compound  case  functional  remark  result
amorphous In-Zn oxide (In:Zn = 1:3)  O atom (bonded to 1 In and 3 Zn; 3.01 Å from the defect) at an O vacancy holding two H (charge 0; as two H on metals; the missing O was bonded to 4 Zn; nearest metals Zn at 1.7 Å, Zn at 2.0 Å, Zn at 2.5 Å, Zn at 3.1 Å and Zn at 3.4 Å)  HSE06 on r²SCAN geometries  such values missed their lab check; a learned potential made the glass; includes a lasting rearrangement of the glass  C_Q(¹⁷O) -2.99 MHz
amorphous In-Ga oxide (In:Ga = 1:5)  O atom (bonded to 2 In and 1 Ga; 3.31 Å from the defect) at interstitial H (charge -1; as a hydroxyl; nearest metals Ga at 2.2 Å, Ga at 2.4 Å, In at 2.7 Å, In at 3.0 Å and Ga at 3.2 Å)  LAK on r²SCAN geometries  such values missed their lab check; a learned potential made the glass; metals trap two of the electrons, and in HSE06 such forms are almost never as stable as charge +1; includes a lasting rearrangement of the glass  C_Q(¹⁷O) 3.58 MHz
a-In–Ga–Zn–O with cation ratio In:Ga:Zn = 1:4:1  O atom (bonded to 1 In, 1 Ga and 1 Zn; 2.98 Å from the defect) at an O vacancy holding one H (charge -1; as H on metal; the missing O was bonded to 1 In, 1 Ga and 1 Zn; nearest metals Ga at 1.5 Å, In at 1.8 Å, Zn at 2.3 Å, In at 3.4 Å and Ga at 3.6 Å)  r2SCAN meta-GGA  such values missed their lab check; a learned potential made the glass; metals trap two of the electrons, and in HSE06 such forms are almost never as stable as charge +1  C_Q(¹⁷O) 4.85 MHz; η_Q 0.54
In-Ga-O in the amorphous phase (In:Ga at. ratio 1:2)  O atom (of a hydroxyl; neighbours Ga at 2.00 Å (which has 5 O), In at 2.19 Å (5 O), In at 2.40 Å (6 O); H at 0.986 Å; 0.99 Å from the defect) at interstitial H (charge +1; as a hydroxyl; nearest metals Ga at 2.5 Å, In at 2.6 Å, Ga at 2.6 Å, In at 2.7 Å and In at 2.9 Å)  HSE06 on r²SCAN geometries  such values missed their lab check; a learned potential made the glass  C_Q(¹⁷O) -4.53 MHz; η_Q 0.84
Ga-Zn-O in the amorphous phase (Ga:Zn at. ratio 1:1)  O atom (bonded to 1 Ga and 3 Zn; 3.48 Å from the defect) at an O vacancy (charge +2; the missing O was bonded to 2 Ga and 1 Zn; nearest metals Zn at 2.1 Å, Ga at 2.1 Å, Ga at 2.5 Å, Ga at 3.1 Å and Ga at 3.7 Å)  r2SCAN meta-GGA  such values missed their lab check; a learned potential made the glass; includes a lasting rearrangement of the glass  C_Q(¹⁷O) -3.10 MHz; η_Q 0.75
Ga-Zn-O in the amorphous phase (Ga:Zn at. ratio 2:1)  O atom (bonded to 2 Ga and 2 Zn; 2.62 Å from the defect) at an O vacancy (charge +2; the missing O was bonded to 3 Ga and 1 Zn; nearest metals Ga at 2.4 Å, Ga at 2.4 Å, Ga at 2.5 Å, Zn at 2.7 Å and Zn at 3.0 Å)  LAK on r²SCAN geometries  such values missed their lab check; a learned potential made the glass; includes a lasting rearrangement of the glass  C_Q(¹⁷O) 4.53 MHz
In-Ga-O in the amorphous phase (In:Ga at. ratio 1:1)  O atom (neighbours Ga at 1.86 Å (which has 5 O), In at 2.07 Å (4 O), In at 2.16 Å (5 O); 2.78 Å from the defect) at an O vacancy (charge 0; the missing O was bonded to 3 In and 1 Ga; nearest metals Ga at 1.6 Å, In at 2.1 Å, In at 2.3 Å, In at 2.6 Å and In at 3.2 Å)  LAK on r²SCAN geometries  such values missed their lab check; a learned potential made the glass  C_Q(¹⁷O) 4.58 MHz; η_Q 0.87
amorphous In-Ga-Zn oxide (In:Ga:Zn = 5:1:6)  O atom (bonded to 2 In, 1 Ga and 1 Zn; to 3 In and 1 Zn without the defect; 3.62 Å from the defect) at interstitial H (charge +1; as a hydroxyl; nearest metals Ga at 2.4 Å, In at 2.6 Å, Zn at 2.9 Å, In at 3.1 Å and In at 3.2 Å)  HSE06 on r²SCAN geometries  such values missed their lab check; a learned potential made the glass  C_Q(¹⁷O) 2.61 MHz
amorphous In-Ga-Zn oxide (In:Ga:Zn = 2:1:3)  O atom (bonded to 4 Zn; 3.77 Å from the defect) at interstitial H (charge +1; as a hydroxyl; nearest metals Zn at 2.5 Å, Zn at 2.5 Å, Zn at 2.6 Å, In at 2.7 Å and In at 3.2 Å)  HSE06 on r²SCAN geometries  such values missed their lab check; a learned potential made the glass; includes a lasting rearrangement of the glass  C_Q(¹⁷O) 1.39 MHz
a-In–Ga–Zn–O with cation ratio In:Ga:Zn = 1:2:1  O atom (bonded to 2 Ga and 2 Zn; 3.30 Å from the defect) at an O vacancy (charge 0; the missing O was bonded to 2 Ga and 1 Zn; nearest metals Zn at 1.6 Å, Ga at 1.7 Å, Ga at 2.3 Å, Ga at 2.8 Å and Zn at 3.7 Å)  r2SCAN meta-GGA  such values missed their lab check; a learned potential made the glass  C_Q(¹⁷O) 3.42 MHz; η_Q 0.58
Ga-Zn-O in the amorphous phase (Ga:Zn at. ratio 5:1)  O atom (bonded to 2 Ga and 1 Zn; 3.38 Å from the defect) at an O vacancy with one H 2.1 Å away (charge -1; as H on metal; the missing O was bonded to 3 Ga; the metals nearest to the vacant site are Ga at 1.5 Å, Ga at 1.7 Å, Ga at 2.5 Å, Ga at 3.5 Å and Zn at 3.5 Å)  HSE06 on r²SCAN geometries  such values missed their lab check; a learned potential made the glass; metals trap two of the electrons  C_Q(¹⁷O) 5.61 MHz
a-In–Ga–Zn–O with cation ratio In:Ga:Zn = 1:3:6  O atom (bonded to 2 Ga and 1 Zn; 3.29 Å from the defect) at interstitial H (charge +1; as a hydroxyl; nearest metals Ga at 2.4 Å, Zn at 2.6 Å, Zn at 2.6 Å, Ga at 2.8 Å and Zn at 3.1 Å)  r2SCAN meta-GGA  such values missed their lab check; a learned potential made the glass  C_Q(¹⁷O) 6.14 MHz; η_Q 0.14
a-In–Ga–Zn–O with cation ratio In:Ga:Zn = 3:1:1  O atom (neighbours Ga at 1.83 Å (which has 4 O), In at 2.09 Å (6 O), In at 2.27 Å (6 O); 2.55 Å from the defect) at an O vacancy with one H 2.1 Å away (charge -1; as H on metal; the missing O was bonded to 1 In and 3 Zn; the metals nearest to the vacant site are Zn at 1.6 Å, Zn at 1.9 Å, In at 2.0 Å, Zn at 2.7 Å and Zn at 3.3 Å)  r2SCAN meta-GGA  such values missed their lab check; a learned potential made the glass; it may ionize in a larger cell; metals trap two of the electrons, and in HSE06 such forms are almost never as stable as charge +1  C_Q(¹⁷O) 3.55 MHz; η_Q 0.82
a-In–Ga–Zn–O with cation ratio In:Ga:Zn = 1:3:2  O atom (bonded to 2 In and 1 Ga; 2.81 Å from the defect) at an O vacancy (charge +2; the missing O was bonded to 1 In, 1 Ga and 2 Zn; nearest metals Ga at 2.0 Å, Zn at 2.1 Å, Zn at 2.5 Å, In at 2.7 Å and Ga at 3.5 Å)  r2SCAN meta-GGA  such values missed their lab check; a learned potential made the glass; includes a lasting rearrangement of the glass  C_Q(¹⁷O) 4.12 MHz; η_Q 0.68
a-In–Ga–Zn–O with cation ratio In:Ga:Zn = 2:1:2  O atom (bonded to 1 In, 1 Ga and 1 Zn; 3.23 Å from the defect) at an O vacancy (charge +2; the missing O was bonded to 2 In and 1 Ga; nearest metals Ga at 2.0 Å, In at 2.2 Å, In at 2.5 Å, Ga at 3.3 Å and Zn at 3.6 Å)  HSE06 on r²SCAN geometries  such values missed their lab check; a learned potential made the glass; includes a lasting rearrangement of the glass  C_Q(¹⁷O) 4.91 MHz
amorphous In-Ga oxide (In:Ga = 2:1)  O atom (bonded to 4 In and 1 Ga at 2.22 to 2.39 Å), defect-free, quenched sample 7  r²SCAN with semicore states  such values missed their lab check; a learned potential made the glass  C_Q(¹⁷O) 2.14 MHz
amorphous In-Zn oxide (In:Zn = 1:2)  O atom (bonded to 4 Zn; 3.22 Å from the defect) at an O vacancy (charge +2; the missing O was bonded to 1 In and 3 Zn; nearest metals Zn at 2.5 Å, In at 2.8 Å, Zn at 2.9 Å, Zn at 3.0 Å and Zn at 3.1 Å)  LAK on r²SCAN geometries  such values missed their lab check; a learned potential made the glass  C_Q(¹⁷O) 1.82 MHz
a-In–Ga–Zn–O with cation ratio In:Ga:Zn = 3:2:1  O atom (bonded to 1 In, 2 Ga and 1 Zn; 2.84 Å from the defect) at an O vacancy holding two H (charge 0; as two H on metals; the missing O was bonded to 1 In and 2 Ga; nearest metals Ga at 2.1 Å, In at 2.1 Å, Ga at 2.4 Å, Ga at 3.2 Å and In at 3.7 Å)  HSE06 on r²SCAN geometries  such values missed their lab check; a learned potential made the glass  C_Q(¹⁷O) 2.37 MHz
a-In–Ga–Zn–O with cation ratio In:Ga:Zn = 10:1:1  O atom (bonded to 3 In at 2.09 to 2.11 Å), quenched structure 5, no defects  LAK on r²SCAN geometries  such values missed their lab check; a learned potential made the glass  C_Q(¹⁷O) 4.73 MHz
Ga-Zn-O in the amorphous phase (Ga:Zn at. ratio 1:5)  O atom (bonded to 4 Zn; 3.05 Å from the defect) at an O vacancy holding two H (charge +2; as one H on metal and a hydroxyl; the missing O was bonded to 4 Zn; nearest metals Zn at 1.9 Å, Zn at 1.9 Å, Zn at 2.3 Å, Zn at 2.9 Å and Zn at 3.1 Å)  HSE06 on r²SCAN geometries  such values missed their lab check; a learned potential made the glass  C_Q(¹⁷O) 2.17 MHz
Ga-Zn-O in the amorphous phase (Ga:Zn at. ratio 1:2)  O atom (bonded to 1 Ga and 3 Zn; 4.00 Å from the defect) at interstitial H (charge +1; as a hydroxyl; nearest metals Zn at 2.3 Å, Zn at 2.4 Å, Ga at 2.5 Å, Zn at 2.5 Å and Zn at 2.5 Å)  LAK on r²SCAN geometries  such values missed their lab check; a learned potential made the glass  C_Q(¹⁷O) -3.30 MHz
amorphous In-Ga oxide (In:Ga = 3:1)  O atom (bonded to 3 In and 1 Ga at 1.91 to 2.25 Å), defect-free, quenched sample 8  LAK on r²SCAN geometries  such values missed their lab check; a learned potential made the glass  C_Q(¹⁷O) -2.34 MHz
Ga₂O₃ in the amorphous state  O atom (bonded to 3 Ga; 2.79 Å from the defect) at an O vacancy holding one H (charge +1; as H on metal; the missing O was bonded to 3 Ga; nearest metals Ga at 1.9 Å, Ga at 1.9 Å, Ga at 2.2 Å, Ga at 3.2 Å and Ga at 3.4 Å)  r2SCAN meta-GGA  such values missed their lab check; a learned potential made the glass  C_Q(¹⁷O) 5.99 MHz; η_Q 0.37
a-In–Ga–Zn–O with cation ratio In:Ga:Zn = 5:1:3  O atom (bonded to 2 In and 1 Ga at 1.83 to 2.18 Å), quenched structure 5, no defects  LAK on r²SCAN geometries  such values missed their lab check; a learned potential made the glass  C_Q(¹⁷O) 4.93 MHz